Calculated properties

When the etch step (*Si)(*SiH)2SiH + HF(g) + H2O(g) → (*Si)(*SiH)SiHF + *SiH2 + H2O(g) (HF breaking the Si-Si chain bond, with H2O as the proton's relay) on (110) surface of silicon with every outermost atom terminated by a single hydrogen atom (1.25 nm² slab model) is calculated with r2SCAN+rVV10, the outward dipole moment of the cell at the TS relative to the unreacted surface is 0.09 e Å, the Hirshfeld partial charge on the reacting fluorine in the transition state is -0.22 e, the Hirshfeld partial charge on the reacting oxygen in the transition state is -0.15 e and the change in outward dipole moment per cell after the reaction step and removal of any gaseous product, relative to the surface before the step is -0.08 e Å.

When the etch step (*O)2SiF2 + Cl2(g) → (*O)SiClF2 + *OCl (Cl2 breaking the Si-O back bond) on hydroxylated α-quartz SiO2(0001) (9.7 geminal silanols/nm²) (1.44 nm² slab model) is calculated with r2SCAN+rVV10 (remark: a ligand bridges two atoms, which the equation doesn't show), the outward dipole moment of the cell with the products adsorbed, relative to the unreacted surface is 0.05 e Å.